Computed values

compound & case & theory & remark & log10 of the reaction probability per collision from the gas (300 °C, if the layer doesn't block it) \\
\hline
reaction Ru(dmbd)(CO)3* → Ru(dmbd)(CO)2* + CO* on Ru(0001) precovered with 7.5 H per nm² & 1.59 nm² cell, dmbd: 2,3-dimethylbutadiene & harmonic transition-state theory on rev-vdW-DF2 & this method missed its lab check on clean surfaces' barriers; may be too fast, as any rise to the separated fragments isn't counted & 0.0 \\
reaction CO* → C* + O* on Rh(111) precovered with 4.0 CHC per nm² & supercell area of 1.01 nm² & harmonic transition-state theory on RPBE//rev-vdW-DF2 & the barrier may be too high, as the path starts above the reactants' lowest state; the surface itself rearranges; the layer rearranges into a higher form than its reference, and a lower one may exist & -22.3 \\
decomposition of NH$_{3}$* to NH$_{2}$* + H* over Mo(110) in the presence of coadsorbed cyclopentadienyl (Cp) at 2.3 nm⁻² & supercell area of 1.75 nm² & harmonic transition-state theory on RPBE//rev-vdW-DF2 & any barrier to entering the layer is left out & -7.8 \\